Simulation summary

- amorphous gallium-zinc oxide (1:2 Ga:Zn), Zn atom (bonded to 5 O; to 4 O without the defect; 3.94 Å from the defect) at an O vacancy (charge +2; the missing O was bonded to 2 Ga and 2 Zn; nearest metals Zn at 2.1 Å, Ga at 2.5 Å, Ga at 2.6 Å, Ga at 2.6 Å and Zn at 2.7 Å): r²SCAN (remark: not checked against measurements; a learned potential made the glass; without the cell's charged background, about 0.2 eV higher per unit of positive charge; with the core hole its sign may differ) initial-state ΔBE(Zn 1s) vs. the Zn mean in the defect-free film 0.21 eV, Zn 1s binding energy shift in the initial-state approximation, relative to the same atom without the defect 0.07 eV